r2SCAN on r2SCAN+rVV10 geometries run on clean Cu(111), O atom (bonded to C and P; one of 3 alike) of intact adsorbed PO(OMe)3, coverage 1.14 per nm² finished: Q_Bader of O (ground state) = -1.35 e, range of initial-state O 1s core-level shifts among like atoms (max − min) = 0.13 eV
transition-state theory on PBEsol run on single Ti atom adsorbed at an A-type, square-microfaceted step of Pd(111) (remark: the same calculation in r2SCAN+rVV10 missed its lab check on barriers; the adatom is metastable, as it's lower once it enters or rearranges the surface) finished: hop frequency per pathway for crossing the descending step at 25 °C = 2.9e-08 s⁻¹, hop frequency per pathway for crossing the descending step at 100 °C = 0.00032 s⁻¹, hop frequency per pathway for crossing the descending step at 250 °C = 13 s⁻¹, hop frequency per pathway for crossing the descending step at 400 °C = 4500 s⁻¹
RPBE//rev-vdW-DF2 run on reaction Zr(MeCp)2(CH3)* → Zr(MeCp)2* + CH3* on Si-terminated ZrSi2(021) (axes c < a < b) (remark: the barrier may be too low, as DFT didn't follow the whole path) finished: reaction barrier measured from the adsorbed reactant = 0.43 eV
PBEsol on r2SCAN+rVV10 geometries run on m-ZrO2 (-111) slab in vacuum (P21/c, 6 cation layers), with 2 H2O taken up on each face, doped with 2 Al for Zr and 1 O vacancy per 44 Å² cell, dopants in the second cation layer (remark: the same calculation in r2SCAN+rVV10 missed its lab check) finished: dopant site energy relative to the mid-film position (negative = more stable) = -0.408 eV per Al
r²SCAN run on amorphous indium gallium oxide with an atomic In:Ga ratio of 2:1, O atom (bonded to 2 In and 2 Ga at 1.88 to 2.45 Å), defect-free, quenched sample 7 (remark: such values missed their lab check; a learned potential made the glass) finished: C_Q (e²qQ/h) of ¹⁷O = -2.09 MHz, η_Q = 0.42
r²SCAN run on amorphous indium gallium oxide with an atomic In:Ga ratio of 1:1, In atom (bonded to 5 O; 3.71 Å from the defect) at interstitial H (charge -1; as a hydroxyl; nearest metals Ga at 2.4 Å, In at 2.7 Å, In at 2.8 Å, Ga at 3.0 Å and Ga at 3.1 Å) (remark: such values missed their lab check, which had only other elements; a learned potential made the glass; it may ionize in a larger cell; metals trap two of the electrons, and in HSE06 such forms are almost never as stable as charge +1) finished: nuclear quadrupole interaction constant C_Q(¹¹⁵In) = 257 MHz, η_Q = 0.14
RPBE//rev-vdW-DF2 run on *N2O → *NO + *N on CH2CHCH2*-precovered Rh(111), 3.0 CH2CHCH2* nm⁻², 1.01 nm² cell (remark: the reactant is unbound in this method, so this means little) finished: reaction barrier measured from the adsorbed reactant = 0.37 eV
transition-state theory on rev-vdW-DF2//r2SCAN+rVV10 run on clean (100) surface of TiN, reaction NH3 → NH2* + H* (dissociative adsorption), 1.16 nm² cell (remark: r2SCAN+rVV10 missed its lab check on barriers; its electronic state is in doubt) finished: common logarithm of the barrier-crossing frequency per free site, in s⁻¹, from the gas at 1 Torr and 200 °C = 0.8, common logarithm of the barrier-crossing frequency per free site, in s⁻¹, from the gas at 1 Torr and 300 °C = 1.1, common logarithm of the barrier-crossing frequency per free site, in s⁻¹, from the gas at 1 Torr and 400 °C = 1.3, log10 of the rate constant in s⁻¹ from the adsorbed state at 100 °C = -0.3, log10 of the rate constant in s⁻¹ from the adsorbed state at 200 °C = 2.3, log10 of the rate constant in s⁻¹ from the adsorbed state at 300 °C = 4.0
HISS run on wurtzite AlN (P63mc), Ir on Al's site, net spin 1 μB at charge -3 and 0 μB at charge -4 (remark: an unsure charge correction; such values missed their lab check) finished: vertical photoionization energy for electron emission from charge state -4 = 1.22 eV, vertical emission energy for radiative hole capture at charge state -4 = 5.40 eV
LAK with a full core hole on r2SCAN geometries run on a-InGaZnO (In:Ga:Zn = 3:1:2), O atom (of a hydroxyl; neighbours In at 2.21 Å (which has 5 O), In at 2.26 Å (6 O), In at 2.37 Å (6 O); H at 0.966 Å; 0.97 Å from the defect) at interstitial H (charge +1; as a hydroxyl; nearest metals Ga at 2.7 Å, In at 2.8 Å, In at 2.8 Å, In at 2.8 Å and Zn at 2.9 Å), 1 eV broadening, energy scale calibrated to ZnO's measured peak (remark: such values missed their lab check; a learned potential made the glass; includes a lasting rearrangement of the glass) finished: oxygen K-edge XAS onset (0.25 Mb cross-section threshold) = 532.97 eV, O K-edge XAS centroid (528–548 eV) = 539.13 eV, position of the 1st of 3 absorption peaks at the O K edge = 534.9 eV, O K-edge absorption peak energy (2nd of 3 peaks) = 541.0 eV, energy of the 3rd of 3 absorption maxima at the oxygen K edge = 544.1 eV
r²SCAN run on InAs (F-43m) with Ca on 6.25% of the In sites (1.1×10²¹ cm⁻³), periodic array of neutral dopants, at the undoped r2SCAN+rVV10 lattice, no spin-orbit coupling (remark: not checked against measurements) finished: cell volume times rms matrix element of the dopant potential between valence states separated by 0.73 Å⁻¹ and lying 0.26 eV from the band edge = 32 eV Å³
HSE06 on r2SCAN geometries run on cubic GaAs (F-43m, no. 216), Li interstitial at the Ga-core 30° Shockley partial dislocation, Burgers vector 1/6⟨112⟩, line along ⟨110⟩, glide plane (111), core structure: glide set, with its core atoms paired along the line, one defect per 16.0 Å of line (remark: the same calculation in r2SCAN missed its lab check in Si; includes the potential of a charged line, which depends on the cell) finished: binding energy to the dislocation (positive = attractive) at a Fermi level 0.42 eV above the VBM = 0.70 eV, binding energy to the dislocation (positive = attractive) at a Fermi level 1.27 eV above the VBM = 0.70 eV